formula  symmetry  system  theory  distance between Cu and its nearest neighbor S in the +1 charge state [Å]  distance between Cu and its nearest neighbor S in the 0 charge state [Å]
molybdenite (molybdenum(IV) sulfide)  P63/mmc, #194  Cu in an interstitial position  HSE06  2.15  2.15